Simulation summary

crystal, space group, case, functional, remark, result
Hf(NMe2)4 adsorbed on a free monolayer of MoS2, -, "coverage 0.72 per nm², intact", ωB97M-V//r²SCAN+rVV10, not checked against measurements, adsorption energy (negative if bound) -0.86 eV
cubic cobalt disilicide (CoSi2), "Fm-3m, #225", interstitial iron, r²SCAN + defect scattering theory, not checked against measurements, residual resistivity per atomic percent in the dilute limit 7.27 μΩ cm per at.%
O-site vacancy in the amorphous phase of Ga2O3, -, "180-atom sample no. 5, Fermi level at the conduction band minimum, against ½O2", r2SCAN, a learned potential made the glass; not checked against measurements, "sum of the lowest formation energy and the long-range migration barrier, charge +2 4.95 eV"
Ag_3/CH3–Si(111) (one CH3 on each top-layer Si atom), -, "lowest form found, unreacted with the surface", rev-vdW-DF2, the same calculation in r2SCAN+rVV10 missed its lab check, "average adatom–adatom binding energy per atom of the cluster, isolated-adatom reference (positive = attractive) 0.88 eV; formation energy per atom relative to the bulk metal 1.73 eV; energy released per atom on forming the adsorbed cluster from free gas-phase atoms (positive if exothermic) 1.04 eV"
the gas-phase reaction SiH2(NMe2)2 + H2O → SiH2(NMe2)(OH) + HNMe2, -, -, ωB97M(2)//PBE0-D3(BJ), not checked against measurements; the barrier from the reactants' complex may be much higher, "ΔH^‡ at 298 K for one step, referenced to isolated reactants 63.5 kJ mol⁻¹"
gas-phase reaction TaEt → Ta + Et, -, -, a collision-limit estimate on ωB97M(2)//PBE0-D3(BJ), not checked against measurements; spin-orbit coupling is treated only roughly, upper-limit estimate of log10(k∞ / s⁻¹) at T = 200 °C -6.2; upper-limit estimate of log10(k∞ / s⁻¹) at T = 300 °C -2.4; upper-limit estimate of log10(k∞ / s⁻¹) at T = 400 °C 0.3
reaction H2O* + O* → 2 OH* on Si-terminated C49-TiSi2(021) (axes a < c < b), -, -, harmonic transition-state theory on r²SCAN+rVV10//rev-vdW-DF2, the same calculation in rev-vdW-DF2 missed its lab check on barriers, "log10(kf/s⁻¹) at 200 °C, per site at unit coverages 13.0; log10(kf/s⁻¹) at 300 °C, per site at unit coverages 12.8; log10(kf/s⁻¹) at 400 °C, per site at unit coverages 12.7; lg(k_rev/s⁻¹) at 300 °C, site-normalised, unit coverages 3.3"
substitutional defect N_Se in an unsupported GaSe sheet one monolayer thick, -, -, r²SCAN+rVV10, "a lower bound, as the guest's own compounds aren't counted; not checked against measurements", neutral dopant formation energy in Ga-rich conditions with N2(g) as the N reference 0.90 eV; neutral dopant formation energy in Se-rich conditions with N2(g) as the N reference 2.16 eV
zinc-blende GeSi, F-43m, "Ca on Ge's site, with the pure elements as reservoirs", r²SCAN with HSE06 band edges, not converged with the cell's size; not checked against measurements, formation energy with the Fermi level at midgap 2.84 eV; most stable charge state with the Fermi level at midgap -1 e
aqueous-phase reaction [Cd(H2O)7]²⁺ + C2H7NO → [Cd(C2H7NO)(H2O)4]²⁺ + 3 H2O, -, "ligand, in any protonation state: ethanolamine", ωB97M-V/C-PCM//B3LYP-D4 with no outer waters, the same calculation in ωB97M-V/SMD missed its lab check, log10 of the complex formation constant at 25 °C 8.6
clean Cu(111), -, "Br atom (in BBr2; bonded to B, and to Cu of the surface) of reacted BBr3 (split into BBr2 (on Cu) and Br (on Cu)), coverage 1.14 per nm²", RPBE ΔSCF on r²SCAN+rVV10 geometries, not checked against measurements; other products may be lower, Br 3d5/2 XPS chemical shift referenced to Br bonded to B in the free BBr3 molecule after addition of the adsorbate-free surface's work function -2.69 eV
InGaZnO4 in a low-density amorphous state at 4.75 g/cm³, -, "O atom (bonded to 2 In and 1 Ga; 3.66 Å from the defect) at an O vacancy (charge 0; the missing O was bonded to 3 In; nearest metals In at 1.7 Å, In at 1.9 Å, In at 2.0 Å, Zn at 3.1 Å and Zn at 3.4 Å)", r2SCAN, not checked against measurements; a learned potential made the glass; with the core hole its sign may differ, "ΔEB(O 1s, initial state) with respect to the pristine-film O average -0.40 eV; initial-state O 1s core-level shift (CLS) from the same atom's binding energy in the pristine structure 0.05 eV"
zinc-blende indium monoarsenide, -, "substitutional antimony on the arsenic site, neutral, 1e20 defects/cm³", HSE06 (partly with r²SCAN force constants) + T-matrix and Boltzmann transport, the same calculation in r2SCAN missed its lab check, relative lowering of the 300 K lattice thermal conductivity 18 %; Δ(1/κ) at 300 K 7.9 m K/kW
amorphous oxide of In and Zn in the atomic ratio 1:5, -, "O atom (neighbours Zn at 1.89 Å (which has 4 O), Zn at 1.92 Å (4 O), Zn at 1.96 Å (4 O), Zn at 2.04 Å (5 O); 3.36 Å from the defect) at an O vacancy (charge +2; the missing O was bonded to 4 Zn; nearest metals Zn at 1.7 Å, Zn at 2.1 Å, Zn at 2.9 Å, Zn at 2.9 Å and Zn at 3.0 Å)", r2SCAN, such values missed their lab check; a learned potential made the glass, ¹⁷O quadrupole coupling constant (C_Q) 1.51 MHz; ηQ 0.86
reaction SiI2CH2CHCH2* → CH2CHCH2* + SiI2* on Si-terminated MnP-type RhSi(011) (axes b < a < c), -, -, optB88-vdW//rev-vdW-DF2, "the same calculation in rev-vdW-DF2 missed its lab check; the barrier may be far too high, as the path may not begin at the reactant's lowest pose", "forward barrier Ea,fwd, referenced to the adsorbed reactant 0.56 eV"
LaCuSn, P63/mmc, r2SCAN structure, LAK, -, "(ρ₀λ)_a, constant mean free path 47.1 ×10⁻¹⁶ Ω m²; (ρ₀λ)_c, constant mean free path 109 ×10⁻¹⁶ Ω m²; ρλ (constant λ, from direction-averaged σ) 58.2 ×10⁻¹⁶ Ω m²"
pair of neutral Li and V atoms in vacuum, -, "lowest electronic state found, head-on collision, by centre-of-mass energy", scalar-relativistic MP2, not checked against measurements, r_min(E = 3 eV) 1.483 angstrom; r_min(E = 10 eV) 1.132 angstrom; r_min(E = 30 eV) 0.878 angstrom; r_min(E = 100 eV) 0.621 angstrom; r_min(E = 300 eV) 0.4172 angstrom; r_min(E = 1000 eV) 0.2555 angstrom
Cl_O defect in a-In-Zn-O (In/Zn = 1/1), -, "at an O site originally bonded to Zn at 1.93 Å, In at 2.11 Å, In at 2.13 Å, In at 2.62 Å", HSE06 (relaxed in HSE06), a learned potential made the glass; not checked against measurements; one site in one model; includes a lasting rearrangement of the glass; in a larger cell the conduction band may take its electrons, Ec − ε(+/−) -1.08 eV
4H-carborundum, -, "interstitial hydrogen neighboring a carbon monovacancy, in its lowest form at each charge", HSE06, not checked against measurements, "ε(+/0) − Ev 2.03 eV; pressure dependence of the (+1/0) level above EV, d(ET − EV)/dP 1 meV/GPa; pressure dependence of the (+1/0) level depth below EC, d(EC − ET)/dP 1 meV/GPa"
Lu-doped wurtzite Al0.83Sc0.17N with Lu on 12.5% of cation sites, -, "stress-free, one quasi-random Al34Sc8Lu6N48 cell", r2SCAN, not checked against measurements, lattice parameter a 3.267 angstrom; c-axis lattice constant 5.043 angstrom
extra aluminum atom in organosilicate glass (SiCOH) with one methyl group per three Si, -, Fermi level at mid-gap, r2SCAN, not checked against measurements; the glass is a bond-switching model, thermodynamically stable charge state 1 e
an O vacancy in amorphous In-Ga-Zn oxide (In:Ga:Zn = 5:1:6), -, 162-atom sample no. 7, r2SCAN, a learned potential made the glass; not checked against measurements; the RPA puts such levels lower in energy; corrected for the glass's own relaxation, "(+2/0) charge transition level below the conduction band minimum, between the most stable site of each charge state -0.60 eV"
clean W(110), -, "reaction [I]* + Hf(NMe2)4 → NMe2* + [I]Hf(NMe2)3 (Hf(NMe2)4 = tetrakis(dimethylamido)hafnium) at a full inhibitor layer of iodoethane (bound by EtI → C2H4* + I* + ½ H2; 2.7 per nm²), 1.48 nm² cell, gas at 10 Pa", transition-state theory on r²SCAN+rVV10, not checked against measurements; an unconfirmed saddle; with estimated vibrations, "log₁₀ of the Arrhenius prefactor for the surface reaction starting from the adsorbed state, in s⁻¹, at 250 °C 8.5; log10[k(250 °C)/s⁻¹] for the adsorbed precursor state reacting -5.8"
the gas-phase ligand exchange TaCl5 + SiH2Cl2 → TaHCl4 + SiHCl3, -, -, transition-state theory with Eckart tunneling on ωB97M-V//ωB97X-D3(BJ), not checked against measurements, common logarithm of the limiting high-pressure reaction probability per collision at 100 °C -15.3; common logarithm of the limiting high-pressure reaction probability per collision at 200 °C -13.2; common logarithm of the limiting high-pressure reaction probability per collision at 300 °C -11.9; common logarithm of the limiting high-pressure reaction probability per collision at 400 °C -10.9
monoclinic hafnium zirconate (HfZrO4), "P21, #4", "substitutional indium on the zirconium site, an ordered alloy", r2SCAN, -, "r_min(In–O), charge state q = +1 2.07 angstrom; off-center distance of the In dopant, charge state +1 0.14 angstrom; r_min(In–O), charge state q = 0 2.08 angstrom; off-center distance of the In dopant, charge state 0 0.08 angstrom; r_min(In–O), charge state q = -1 2.09 angstrom; off-center distance of the In dopant, charge state -1 0.05 angstrom"
pair of neutral Mo and In atoms in vacuum, -, lowest electronic state found, scalar-relativistic r²SCAN, -, energy spacing of the two most stable electronic configurations identified at an interatomic distance of 0.8 Å 0.48 eV; energy spacing of the two most stable electronic configurations identified at an interatomic distance of 0.9 Å 0.41 eV; energy spacing of the two most stable electronic configurations identified at an interatomic distance of 1 Å 0.31 eV; energy spacing of the two most stable electronic configurations identified at an interatomic distance of 1.1 Å 0.32 eV; energy spacing of the two most stable electronic configurations identified at an interatomic distance of 1.2 Å 0.46 eV; energy spacing of the two most stable electronic configurations identified at an interatomic distance of 1.3 Å 0.38 eV
clean Si0.75Ge0.25(001)-2×1, -, "reaction AsH3(g) → AsH2* + H* (dissociative adsorption) at the two atoms of one dimer (bare Si and bare Si), 2.41 nm² cell", r²SCAN+rVV10, one random arrangement of the alloy, zero-point energy correction to the activation energy from the adsorbed state -0.08 eV; difference in zero-point energy between the transition state and the separated reactants -0.01 eV; zero-point energy correction to the adsorption energy before reaction 0.07 eV; zero-point energy correction to the reaction energy from the separated reactants to the product 0.07 eV
H⁺ bonded to O at the 180° (10-10) domain wall in wurtzite ZnO, -, "the zigzag inversion boundary IDB*, charge +1, one defect per 101 Å² of wall", r²SCAN on r²SCAN+rVV10 geometries, "not checked against measurements; the defect partly reverses its neighbours; uncorrected for its images' field, which can attract the wall", energy of attraction between the defect and the domain wall (negative if they repel) 0.366 eV; absolute domain-to-domain energy difference of the defect 0.000 eV
"H_i near the SiO2/Si0.75Ge0.25(110) interface, Si0.75Ge0.25 coherently strained to Si", -, "5.2 Å into the amorphous SiO2 from interface 2, bonded to 1 O at charge +1, bonded to 1 Si at charge -1, Fermi level at the VBM of Si0.75Ge0.25, against H2 molecules", HSE06, one site in one model; its depth differs with its charge; not checked against measurements, defect formation energy E_f for q = +1 0.69 eV; defect formation energy E_f for q = -1 2.73 eV
gas-phase dissociation Te(SiMe3)⁺ → Te + SiMe3⁺, -, -, ωB97M-V//ωB97X-D3(BJ), not checked against measurements, 0 K dissociation energy 1.09 eV
β-ZrF4(100), -, "reaction Zr(C2H5)2* + F* + Zn(C2H5)2(g) → Zr(C2H5)3* + ZnF(C2H5)(g) at a top Zr atom (originally bonded to 6 F), 1.54 nm² cell", RPBE//r²SCAN+rVV10, not checked against measurements, reaction energy of ligand uptake 1.71 eV
a-HfO2 with a surface OH coverage of 6.7 per nm², -, "reaction O-[C6H11]* + HfCp(NMe2)3 → O-Hf(C5H5)(NMe2)2* + [C6H11]NMe2 (HfCp(NMe2)3 = (cyclopentadienyl)tris(dimethylamido)hafnium) at a full inhibitor layer of 3-hexyne (bound by hexyne + H* → C6H11*; 2.5 per nm²), 1.19 nm² cell, gas at 10 Pa", transition-state theory on optB88-vdW//r²SCAN+rVV10, not checked against measurements; a higher saddle may lie on the way; an unconfirmed saddle; one patch of a glass that a learned potential made; with estimated vibrations, log10[k(250 °C)/s⁻¹] for the adsorbed precursor state reacting -14.9